DFT results

WC run on Hf1 N4 Sc3 (space group Pm-3m) (remark: doubtful: it includes the strain energy of another functional's geometry) finished: energy of mixing from HfN and ScN in the Fm-3m structure = -76.07 meV/atom